Computed values

We ran r²SCAN on tetragonal RuTa (space group P4/mmm) (at 4 GPa) and found that its density of states within about 0.2 eV of the Fermi level is 0.915 states/eV per atom and its mean Fermi velocity is 5.172 10⁵ m/s.
We ran r2SCAN+SOC on tetragonal MgZnSiAl2 (space group I4mm) and found that its volume is 18 Å³/atom.
We ran HSE on cubic PbHg3Te4 (space group P-43m) and found that its calculated smallest direct gap is 1.140 eV.
We ran SevenNet-l3i5 (machine-learned potential) on trigonal RuCo2Nb3Si3 (space group P3m1) and found that its lowest optical phonon at the zone centre (negative if imaginary) is 85.80 cm⁻¹.
When tetragonal Cr3Ti2Sc (space group P4/mmm) is calculated with GGA-PBEsol (remark: not the ground state), the calculated band gap is 0.0 eV.
When SrPbCr2O8 (space group I-4m2) is calculated with LAK, the calculated smallest direct gap is 2.687 eV.
When trigonal Al5GaN5Sb (space group P3m1) (+1.5% biaxial strain in the (0001) plane) is calculated with r2SCAN+rVV10, the volume is 13 Å³/atom.
We ran evGW@r2SCAN on rhombohedral Ge3H12AlN (space group R3m) and found that its calculated smallest direct gap is 7.865 eV.
When monoclinic In2BNP2 (space group Cm) is calculated with r²SCAN, the volume is 17 Å³/atom.
When C14H26NiO6 (space group P-1) is calculated with r2SCAN+rVV10, the formation energy is -0.4 eV/atom.
When NiCuPTe2 (space group Cmc21) (on the lattice of PtCuPTe2) is calculated with mBEEF, the calculated band gap is 0.0 eV.
When orthorhombic TaMo2TiSi4 (space group Pmm2) (+1.2% biaxial strain in the (100) plane) is calculated with HSE, the calculated band gap is 0.0 eV.